{"compound": "rhombohedral TaYN₂", "space_group": "R-3m", "method": "r2SCAN meta-GGA", "plasma frequency ω_p [eV]": 5.86, "Fermi velocity v_F (rms) [×10⁵ m/s]": 7.08, "ρ_0λ product [×10⁻¹⁶ Ω m²]": 10.8, "minimum plasma energy ħω_p [eV]": 4.87, "largest intraband plasma frequency [eV]": 6.29, "ρλ along the most favorable axis [×10⁻¹⁶ Ω m²]": 9.53}
{"compound": "rhombohedral HfLa₃K₃S₈", "space_group": "R-3m", "method": "r²SCAN+rVV10", "enthalpy of formation [eV per atom]": -2.11}
{"compound": "orthorhombic PtNiCa₂P₂", "space_group": "Pmc2₁", "method": "r2SCAN meta-GGA", "maximum ρλ over the transport axes [×10⁻¹⁶ Ω m²]": 257}
{"compound": "tetragonal TiAg₄Te₄", "space_group": "I-42m", "method": "r²SCAN+rVV10 shifted to the HSE06 gap", "theoretical energy difference ΔE (absorption onset minus band gap) [eV]": 0.39, "direct absorption edge (α = 10 μm⁻¹) [eV]": 2.07, "direct optical absorption coefficient α at λ = 589 nm [per μm]": 12, "photovoltaic efficiency limit of a 0.5 μm film from direct optical transitions [%]": 19.1}
{"compound": "orthorhombic Cu₂RhZr₃", "space_group": "Cmmm", "method": "r2SCAN meta-GGA", "bandwidth of hyperbolic dispersion [eV]": 0.00, "average interband ε₂ between 800 and 2500 nm": 49}
{"compound": "orthorhombic KFr₃Cl₄", "space_group": "Cmmm", "method": "r²SCAN+rVV10", "electron density-of-states effective mass [m₀]": 0.39, "CB effective density of states at 300 K [cm⁻³]": 6.1e+18, "energy offset of the second conduction band from the first [eV]": 0.84, "effective mass (holes) [m₀]": 1.6, "DOS effective mass m*_DOS (holes) [m₀]": 7.1, "N_V (300 K) [cm⁻³]": 4.8e+20}
{"compound": "monoclinic Co₂RbCsCl₆", "space_group": "C2/c", "method": "r²SCAN+U+rVV10", "5p orbital population per Cs atom (occupied states)": 6.0, "occupied Cs 5p band centre relative to the VBM [eV]": -6.31, "4p orbital population per Rb atom (occupied states)": 6.0, "occupied Rb 4p band centre relative to the VBM [eV]": -8.67, "3d orbital population per Co atom (occupied states)": 7.2, "occupied Co 3d band centre relative to the VBM [eV]": -2.81}
{"compound": "Ca5In4Ge", "space_group": "P4/mmm", "method": "r2SCAN meta-GGA", "Ca 3d contribution to N(E_F) in states per eV per Ca atom": 0.28, "In 5s contribution to N(E_F) in states per eV per In atom": 0.048, "In 5p contribution to N(E_F) in states per eV per In atom": 0.45, "Ge 4s contribution to N(E_F) in states per eV per Ge atom": 0.042, "Ge 4p contribution to N(E_F) in states per eV per Ge atom": 0.60}
{"compound": "La3Ga2Al3", "space_group": "Cmcm", "method": "r2SCAN meta-GGA", "enthalpy of formation [eV per atom]": -0.59}
{"compound": "orthorhombic Al₃Nb₁₂Ti", "space_group": "Pmmm", "method": "r2SCAN meta-GGA", "G-modulus [GPa]": 52.2, "E [GPa]": 142, "transverse contraction ratio": 0.36, "mass per unit volume [g/cc]": 7.36, "bulk modulus (K) [GPa]": 166, "universal elastic anisotropy index": 0.36}
{"compound": "Hf4GaP", "space_group": "P4/mcc", "method": "r2SCAN meta-GGA", "magnitude of the Ga quadrupole coupling constant [MHz]": 25.9, "maximum gallium nuclear quadrupole resonance (NQR) frequency [MHz]": 13.0, "electric field gradient V_zz at P [×10²¹ V/m²]": 7.43, "phosphorus electric field gradient (EFG) asymmetry parameter": 0.00}
{"compound": "tetragonal BeMgTe₂", "space_group": "P-4m2", "method": "r²SCAN+rVV10", "magnitude of the Be quadrupole coupling constant [MHz]": 0.107, "maximum beryllium nuclear quadrupole resonance (NQR) frequency [MHz]": 0.054, "electric field gradient V_zz at Te [×10²¹ V/m²]": -16.0, "tellurium electric field gradient (EFG) asymmetry parameter": 0.61}